Computed values

We ran DFT (PBEsol) on Na3Sc2InS6 (C2/m, monoclinic) and found that its density is 3.212 g/cm³, its mean distance to the nearest neighbour is 2.652 Å, its lattice constant a is 6.499 Å, its lattice constant b is 11.25 Å, its lattice constant c is 6.935 Å and its β of the conventional cell is 108.2 °.

We ran DFT (PBEsol) on L12 TiPd3 (Pm-3m) (-1.6% uniaxial strain along [001]) (remark: doubtful) and found that its density of states within about 0.2 eV of the Fermi level is 0.317 states/eV per atom.

When lithium metaarsenate (LiAsO3) (R-3c, rhombohedral) is calculated with RPBE, the electron effective mass is 0.54 electron masses.

We ran MACE-MPA-0+D3(BJ) (machine-learned potential) on ScInN2 (R3m) (-0.8% biaxial strain in the (0001) plane) and found that its volume is 14.9 Å³ per atom.